First-principles data

Na2LiFeH6 in P-3m1, #164 was studied in MACE-MPA-0 (machine-learned potential), where its VRH shear modulus G equals 14.92 GPa, its VRH-averaged elastic modulus E equals 38.29 GPa, its elastic constant C11 equals 62.87 GPa, its elastic constant C12 equals 18.96 GPa, its elastic constant C13 equals 3.15 GPa and its elastic constant C33 equals 89.31 GPa.
CrTi2NbN4 in R3m, #160 was studied in DFT-r2SCAN, where its enthalpy of formation equals -1.5 eV atom⁻¹.